β-CdH2O2, isolated sheet, 3 ML by r2SCAN+rVV10 => cleavage energy 0.63 J/m²
beta-GaS (P63/mmc), isolated sheet, 3 ML by PET-MAD-S 1.6+D3(BJ) (machine-learned potential) => cleavage energy 0.31 J/m²
3R-WS2 (R3m), isolated sheet, 2 ML by PET-MAD-S 1.6+D3(BJ) (machine-learned potential) => cleavage energy 0.55 J/m²
ordered AlSe0.5S0.5 (R3m), isolated sheet, layer count 1 by DFT (LDA) => cleavage energy 0.13 J/m²
W2S3Se (Pmn21), sheet, 1 layer by PET-OMat-S+D3(BJ) (machine-learned potential) => cleavage energy 0.53 J/m²
Bi2Sb4Te9 (C2/m), isolated sheet, layer count 1 by PBE+D3(BJ) => cleavage energy 0.45 J/m²
Bi2Sb2SeTe5 (P2/m), sheet, 2 layers by PET-OMat-S+D3(BJ) (machine-learned potential) => cleavage energy 0.41 J/m²
ordered Al0.5In0.25Ga0.25Te0.25Se0.75 (Cm), isolated sheet, 4 ML by PBE+D3(BJ) => cleavage energy 0.30 J/m²
SnSSe (Cm), isolated sheet, layer count 1 by PBE+D3(BJ) => cleavage energy 0.33 J/m²
α-GeSe (Pnma), isolated sheet, 3 ML by rev-vdW-DF2 (remark: doubtful) => cleavage energy 0.46 J/m²
YCl (R-3m), sheet, 2 layers by r2SCAN+D3(BJ) => cleavage energy 0.23 J/m²
alpha-SnO (P4/nmm), sheet, 3 layers by DFT (LDA) => cleavage energy 0.61 J/m²
ordered Hf0.5Zr0.25Ti0.25NBr (Fmm2), isolated sheet, 2 ML by MACE-MPA-0+D3(BJ) (machine-learned potential) => cleavage energy 0.22 J/m²
SnMoO5 (P21/m), sheet, 2 layers by rev-vdW-DF2 => cleavage energy 0.40 J/m²
GeSb2S2Te2 (R3m), isolated sheet, 2 ML by rVV10 => cleavage energy 0.82 J/m²
PtMnS4 (P2/m), isolated sheet, 2 ML by rev-vdW-DF2 => cleavage energy 0.39 J/m²